DFT results

Within r²SCAN, a (110) slab of Ti$_{3}$Se$_{4}$ in C2/m (6.7 Å film) is found to have a mean nearest-neighbor separation of 2.458 Å, a z$_{max}$ − z$_{min}$ of the slab's atomic positions of 6.205 Å and a shortest interatomic distance of 2.402 Å.
In2GaAl2As5 in Imm2 was studied in PET-OMAD-S (machine-learned potential), where its softest optical mode frequency at q = 0 (negative if unstable) equals 43.51 cm^-1.
A film with its surfaces parallel to the (101) planes of Ir$_{3}$Si (about 11 Å thick) was studied in r²SCAN, where its electron work function equals 5.07 eV.
Within HSE06+D3(BJ), SiSe$_{2}$ in P2$_{1}$/c is found to have a calculated widest band gap in the vicinity of the Fermi level of 3.188 eV and a calculated electronic gap between occupied and empty levels of 3.188 eV. Experimentally, SiSe2 (phase not stated) has a band gap of 2.4 eV.
Within GGA-PBEsol, LaGaN$_{2}$ in P3$_{1}$21 is found to have a volume per atom of 14.9 Å3/atom.
The (110) surface of La3Zn2Al in P4/mmm (13.0 Å film) was studied in HISS+SOC, where its calculated band gap equals 0.00 eV.
Within HSE06, Be$_{2}$SeTe in I$\bar{4}$2d is found to have a calculated band gap of 2.97 eV.
A (010) slab of monoclinic FeAsO$_{4}$ (12.2 Å film) was studied in HSE06 (remark: not the ground state), where its surface formation energy equals 0.67 J m-2.
Within HSE06, S substituting for O (S$_\text{O}$) (3-fold site) in LuBiO$_{4}$ in C2/c (1 in 16) is found to have a substitution energy E$_{sub}$ of 3.11 eV.
A free-standing 2D crystal of InGa$_{5}$Se$_{5}$S in Cm (2 layers) was studied in LDA, where its directionally averaged hole effective mass (harmonic mean) equals 3.726 m₀.
A neutral Sc vacancy defect (Vac$_\text{Sc}$) (next to 5 As and 1 Se) in Sc$_{5}$As$_{4}$Se in I4/m (30-atom cell) was studied in r²SCAN, where its DOS within ~0.4 eV of E$_{F}$ equals 0.133 states/eV per atom.
A (100) slab of CsPb$_{2}$F$_{5}$ in I4/mmm (4.7 Å film) was studied in HSEsol (remark: doubtful: the cells may differ in a second way, such as a distortion that only some of them made, so their differences needn't come from the stated change), where its electron affinity χ equals 0.94 eV.
Within LDA, a sheet of VTe2 in R3m (2 layers) is found to have a DOS within ~0.2 eV of E$_{F}$ of 0.557 states/eV per atom, a spin polarisation in the vicinity of the Fermi level of -5.88 % and a maximum local spin moment of 0.825 Bohr magnetons.
A (11$\bar{2}$0) slab of Ga$_{4}$AlP$_{3}$As$_{2}$ in R3m (3.9 Å film) was studied in LDA, where its electron affinity χ equals 3.96 eV.
Within r2SCAN+SOC, a (001) slab of ZrTiSb$_{2}$ in P2$_{1}$ (11.0 Å film) is found to have a surface formation energy of 1.40 J m-2.
Within HSE06, a (010) slab of Mg$_{2}$Zn$_{2}$S$_{3}$Te in Cm (10.0 Å film) is found to have a surface formation energy of 0.36 J m-2.
Within GGA-PBEsol, Cs$_{2}$KRbTe$_{2}$Se$_{4}$ in Cm is found to have a directionally averaged hole effective mass (harmonic mean) of 0.520 m₀ and an E$_{mix}$ (ref. Cs$_{2}$KRbTe$_{6}$ and Cs$_{2}$KRbSe$_{6}$, both Cm) of -54.27 meV per atom.
Within LDA, a film with its surfaces parallel to the (001) planes of Sc$_{2}$Zr$_{2}$N$_{3}$ (about 11 Å thick (on the ordered crystal's own axes)) is found to have an electron work function of 3.64 eV.
Within r²SCAN, Zr3N2S in P63/mmc is found to have a DOS within ~0.4 eV of E$_{F}$ of 0.282 states/eV per atom.
A (010) slab of ZrO$_{2}$ in C2/m (11.8 Å film) was studied in vdW-DF3-opt1, where its VBM depth below vacuum equals 6.69 eV.
A neutral Co antisite on the Mg site (Co$_\text{Mg}$) in MgCoNi$_{2}$C in P4/mmm (30-atom cell) was studied in GGA-PBEsol, where its DOS within ~0.4 eV of E$_{F}$ equals 0.780 states/eV per atom, its spin polarisation in the vicinity of the Fermi level equals -19.08 %, its net spin magnetization integrated over the cell equals 4.213 Bohr magnetons and its maximum local spin moment equals 2.107 Bohr magnetons.
The (11-20) surface of Ti2GaC in R-3m (7.6 Å film) was studied in r2SCAN+SOC, where its surface formation energy equals 2.55 J m-2.
Zn substituting for Al in In3AlAs2Sb2 in C2 (1 in 5) was studied in r2SCAN+SOC, where its substitution energy E$_{sub}$ equals 0.73 eV.
Within r²SCAN, Ga substituting for In (Ga$_\text{In}$) in InSn in P$\bar{6}$m2 (1 in 18) is found to have an average bond length at the dopant site (12 nearest neighbors) of 3.279 Å and a relative variation of the volume per atom of -0.588 %.